DFT results

amorphous InGaZnO4 of low density (5.24 g/cm³), Ga atom (bonded to 4 O; 3.85 Å from the defect) at an O vacancy (charge +2; the missing O was bonded to 2 In and 2 Zn; nearest metals In at 2.0 Å, Zn at 2.2 Å, Zn at 2.3 Å, Ga at 3.4 Å and Ga at 3.8 Å) by DFT-r2SCAN (remark: not checked against measurements; a learned potential made the glass; includes a lasting rearrangement of the glass; without the cell's charged background, about 0.2 eV higher per unit of positive charge; with the core hole its sign may differ) => Ga 1s binding energy shift in the initial-state approximation, relative to the Ga mean in the pristine film -0.09 eV, Ga 1s BE shift (initial state only, same atom, defective minus pristine) -0.14 eV